Computed values

non-crystalline AlN, one H2 molecule, single-cell bottleneck in a ring containing 4 aluminum and 4 nitrogen atoms, center-to-nearest-atom distance 1.72 Å in the pristine glass, closest approach 1.65 Å between H and N, evaluated at the transition state | r2SCAN+rVV10 (remark: a learned potential made the glass; for the intact gas, which may also react with the glass) | Bader charge q_mol of the molecule -0.18 e | guest molecule bond length 0.761 Å | maximum displacement magnitude among the glass matrix atoms 0.31 Å | glass-network distortion energy ΔE_dist 0.71 eV
gaseous GeCl3(OtBu), name: (tert-butoxy)trichlorogermane | r2SCAN-D4//ωB97X-D3(BJ) (remark: not checked against measurements) | IP_vert 9.96 eV | EA_v 0.27 eV | electron affinity (adiabatic) 1.71 eV | anion vertical detachment energy 3.27 eV
gaseous Ta(NtBu)(NEtMe)2, name: (tert-butylimido)bis(ethylmethylamido)tantalum | ωB97M-V//ωB97X-D3(BJ) | Ta 5d character of the added electron's orbital in the geometry-optimised anion 60 % | Ta 6s character of the added electron's orbital in the geometry-optimised anion 33 % | rms radius of the added electron's orbital at the anion equilibrium geometry 2.0 Å
interstitial F in a stack of amorphous SiO2 between W(110) electrodes with 1.8 more O per nm², 1.6 Å from the electrode's outer plane at interface 1, 8.8×10¹³ per cm² | r2SCAN (remark: one site in one model) | electron transfer to the electrode from the defect (QTAIM/Bader), number of electrons -0.67 | d_min of the F atom (bond to W) 2.12 Å | Bader effective charge of the F atom (negative = electrons gained) -0.74 e
the reaction CHCHC* → C2H2* + C* on Si-terminated hexagonal MoSi2(10-11) | harmonic transition-state theory on rev-vdW-DF2 (remark: this method missed its lab check on barriers; the saddle has no imaginary mode on a rigid slab; the barrier may be too low, as DFT didn't follow the whole path) | log10 of the forward rate coefficient in s⁻¹ at 200 °C -4.5 | log10 of the forward rate coefficient in s⁻¹ at 300 °C -1.3 | log10 of the forward rate coefficient in s⁻¹ at 400 °C 0.9 | log10 kb (s⁻¹ per site, unit coverages) at 300 °C 0.1
the product complex of the gas-phase reaction CoCp(CO)2 + C6H5OH → Co(OC6H5)(CO)2 + CpH, singlet; second reactant: a molecular model of a phenolic hydroxyl; surface modeled: an oxidised carbon mask, or a resist | PW6B95-D3(BJ)//ωB97X-D3(BJ) (remark: not checked against measurements) | H − H(separated reactants) at 298 K 116.1 kJ mol⁻¹
3C-carborundum, N_{i} center, uncharged, spin magnetic moment 1 μB | r2SCAN + T-matrix (remark: not checked against measurements; leaves out scattering by the defect's spin or reorientation) | resonant frequency of phonon–defect scattering 4.9 THz
osmium (Os) (P63/mmc), O_{i} center, energetically preferred site, O with 4 neighboring Os | r2SCAN | ħω_min of the three O normal modes (frozen host) 84 meV | ħω_2 of O in the frozen host (ω1 ≤ ω2 ≤ ω3) 84 meV | energy of the highest of the three local vibrational modes of O in a frozen host lattice 102 meV
amorphous In-Ga-Zn oxide (In:Ga:Zn = 1:1:4), Zn atom (bonded to 5 O; 3.78 Å from the defect) at interstitial H (charge -1; as H on metal; nearest metals Zn at 1.7 Å, Zn at 1.8 Å, Zn at 2.2 Å, Zn at 2.7 Å and Zn at 2.9 Å) | HSE06 on r2SCAN geometries (remark: such values missed their lab check; a learned potential made the glass; usually not the lowest form at this charge) | ⁶⁷Zn NQCC (C_Q) 27.2 MHz
a 4-atom Ag cluster on bare Si(100), with buckled dimers (p(2×2)), lowest form found, unreacted with the surface | rev-vdW-DF2 (remark: the same calculation in r2SCAN+rVV10 missed its lab check) | formation energy per atom with respect to bulk metal 0.18 eV | Eb/n relative to isolated gas-phase atoms (positive = bound) 2.59 eV | energy required to break up into separate 2- and 2-atom clusters on the surface 0.44 eV
surface-hydroxylated bixbyite-structured In2O3(111) bearing 3.4 bridge-bonded OH per nm², C atom (in C2H5S; bonded to 3 H and C) of reacted EtSH (split into C2H5S (on In) and H (on O)), θ = 0.56 nm⁻² | r2SCAN ΔSCF on r2SCAN+rVV10 geometries (remark: its lab check passed, but had no case like this; other products may be lower) | C 1s core-electron binding energy (CEBE) from the adsorbate-free substrate's vacuum level on a scale anchored to one measured line 289.35 eV
initially clean Ge(100)-p(2×2) with buckled dimers after adsorption of 0.8 O atoms per nm², reaction H2O(g) → O(surface) + H2(g), cell area 1.28 nm² | rev-vdW-DF2//r2SCAN+rVV10 (remark: r2SCAN+rVV10 missed its lab check on metals; a rebuilt layer, which a real surface needn't reach) | average reaction energy from zero to this coverage -0.03 eV
baddeleyite-type hafnium(IV) oxide, Te_{O} center, at the O site with 4 Hf neighbors (average distance 2.20 Å), spin moment 0 μB in the +4 charge state and 1 μB in the +3 charge state | HSE06 (remark: it has rearranged away from the named sites; one charge is never the lowest (negative U); an unsure charge correction; the host also self-traps holes; such energies were too low in their lab check) | vertical emission energy for recombination of a valence band hole with the defect in charge state +3 1.34 eV | vertical valence-band-to-defect transition energy, initial charge +4 4.35 eV
Si–O bond cleavage in Si(OH)3-OSi(OH)3 (SiO2 cluster model) by HF2⁻ and NH4⁺ in aqueous solution, associative reaction path, 1 M etchant as a preformed complex, 3 added explicit waters | ωB97M-V/C-PCM//B3LYP-D4 (remark: this method missed its lab check) | Gibbs free energy barrier at 25 °C (largest rise from the reactants or any preceding minimum) 39.7 kJ mol⁻¹ | log10 of the Eyring rate constant per bond (s⁻¹) at 25 °C and 1 M preassociated etchant 5.8
Cu3Au-type PtCu3, (110) surface orientation, in-plane transport direction orthogonal to [001], no grain boundaries, purely diffuse surface scattering | r2SCAN + a Boltzmann size-effect model (remark: not checked against measurements; its bulk resistivity comes from a calculation that missed its lab check) | electrical resistivity as a 5 nm thin film at 295 K 15.5 uOhm cm | electrical resistivity as a 10 nm thin film at 295 K 9.37 uOhm cm | electrical resistivity as a 20 nm thin film at 295 K 6.19 uOhm cm
the reaction Mo(CO)6* + O* → Mo(CO)5* + CO2* on Mo(110) precovered with 9.1 O per nm², 1.75 nm² cell | harmonic transition-state theory on r2SCAN+rVV10//rev-vdW-DF2 (remark: the same calculation in rev-vdW-DF2 missed its lab check on clean surfaces' barriers; the barrier may be too high, as the path starts above the reactants' lowest state; the saddle has no imaginary mode on a rigid slab; may be too fast, as any rise to the separated fragments isn't counted) | log10 of the forward rate coefficient in s⁻¹ per surface site at 200 °C, for unit coverages of the reactants -15.8 | log10 of the forward rate coefficient in s⁻¹ per surface site at 300 °C, for unit coverages of the reactants -10.9 | log10 of the forward rate coefficient in s⁻¹ per surface site at 400 °C, for unit coverages of the reactants -7.5
near-interface V_O, SiO2 on the polar faces of GaN, a-SiO2/GaN(000-1) N-face, interface 2, 4.8 Å into the a-SiO2, site bonded to 2 Si | HSE06 (remark: one site in one model; shallow levels aren't counted; a nearby site is lower; a lower state of another sort isn't counted) | equilibrium trap charge state with the Fermi level at Ev of GaN 2 e | q(EF = E_CBM), GaN 0.00 e
reduced-density amorphous InGaZnO4 (ρ = 4.75 g cm⁻³), O atom (bonded to 2 Ga and 1 Zn at 1.86 to 1.94 Å), melt-quench model no. 7, without defects | r2SCAN with semicore states (remark: such values missed their lab check; a learned potential made the glass) | ¹⁷O quadrupole coupling C_Q (eQV_zz/h) 5.79 MHz
ceria (CeO2) (Fm-3m), interstitial Si | r2SCAN with HSE06 band edges + a polaron self-interaction correction (remark: r2SCAN misplaces the host's 4f levels; a lower state may be missing; an unsure finite-size correction; the host's gap may be too narrow) | transition level ε(3+/4+) measured from the VBM 2.90 eV | transition level ε(3+/4+) measured down from the CBM 0.73 eV
corundum (aluminum(III) oxide), C_{i} center, N↑ − N↓ equivalent to 1 μB at q = +1 and 0 μB at q = 0, higher-lying local minimum at q = +1 | HISS (remark: one charge is never the lowest (negative U); such barriers missed their lab check, and real ones can be far lower) | classical activation energy for electron capture at charge +1, from the CC diagram 1.98 eV | Marcus-theory energy barrier to electron capture, initial charge +1 2.01 eV | classical hole-capture energy barrier from the crossing of the configuration-coordinate curves, initial charge 0 1.39 eV | Marcus hole-capture barrier, q = 0 1.15 eV
wurtzite-structure AlN with an overall cation-site Sc fraction of 16.7% and the dopants filling adjacent cation layers along c in turn, Al40Sc8N48 supercell, cell shape and volume relaxed to zero stress | LDA | lattice parameter a 3.149 Å | c 5.015 Å
3-layer WS2 slab with the stacking sequence AbA-CaC-AbA, anions in capital letters, lowest plane first, gate-doped equally from both sides, carrier distribution at 300 K, atoms not allowed to move | r2SCAN+rVV10 (remark: not checked against measurements) | carrier density in layer 1 from the bottom normalized to the total of 1×10¹³ electrons/cm² 0.26 | carrier density in layer 2 from the bottom normalized to the total of 1×10¹³ electrons/cm² 0.48 | carrier density in layer 3 from the bottom normalized to the total of 1×10¹³ electrons/cm² 0.26 | carrier density in layer 1 from the bottom normalized to the total of 3×10¹³ electrons/cm² 0.32 | carrier density in layer 2 from the bottom normalized to the total of 3×10¹³ electrons/cm² 0.35 | carrier density in layer 3 from the bottom normalized to the total of 3×10¹³ electrons/cm² 0.32
(0001)-oriented wurtzite Al0.67Sc0.33N between short-circuited aluminum-terminated IrAl(001) electrodes, 8-cation-layer monodomain film, minority cations ordered in zigzag chains, sharp interfaces, CsCl-structure IrAl electrodes strained to the film lattice | LDA on r2SCAN+rVV10 geometries (remark: the same calculation in HSE06 missed its lab check; the electrode is strained by up to 5.7%; a band edge may be pinned at the Fermi level) | electron Schottky barrier height with polarization pointing away from the interface 0.11 eV | Schottky barrier for electrons ΦBn (P toward the contact) 1.21 eV | hole barrier Φh at the interface with negative bound polarization charge 2.79 eV | depth of the valence-band maximum below the electrode Fermi level (P toward the interface) 1.70 eV
bcc-Mo(110)/W5Si3/bcc-Mo(110) with a roughly 10 Å melt-quenched W5Si3 layer, lowest-energy structure of 3 small-cell samples, stack written from bottom to top, close-packed directions parallel | r2SCAN (remark: a learned potential made the glass; the film is partly ordered) | lower molybdenum net Bader charge per unit area 1.3 e/nm² | net Bader charge of the W5Si3 normalised by interface area -2.7 e/nm² | top Mo net Bader charge per unit interface area 1.3 e/nm²